First-principles data

We ran r²SCAN with half a core hole on an O atom (of a hydroxyl; neighbours Zn at 1.87 Å (which has 4 O), Zn at 1.93 Å (4 O); H at 0.989 Å; 0.99 Å from the defect) at interstitial H (charge +1; as a hydroxyl; nearest metals Zn at 2.4 Å, Zn at 2.5 Å, Zn at 2.7 Å, In at 3.1 Å and Ga at 3.4 Å) in low-density a-InGaZnO₄ model with ρ = 5.53 g·cm⁻³ (broadening of 1 eV, energy axis shifted so the ZnO peak matches experiment) (remark: such values missed their lab check; a learned potential made the glass; includes a lasting rearrangement of the glass) and found that its leading-edge position of the O K-edge XAS at σ_abs = 0.25 Mb is 533.17 eV, its centre of gravity of the oxygen K-edge X-ray absorption spectrum over 528–548 eV is 540.56 eV, its O K-edge XAS peak position (1st of 2 peaks) is 535.9 eV and its position of the 2nd of 2 oxygen K-edge absorption peaks is 540.9 eV.